DFT results

formula  case  theory  remark  vacuum potential energy step change from the unmodified surface, relative to the deep-slab potential [eV]
a rearranged form of bare monoclinic ZrO2(001), after adsorbing 11.2 HF per nm²  1.07 nm² cell  r2SCAN+rVV10  a rebuilt layer, which a real surface needn't reach  -0.85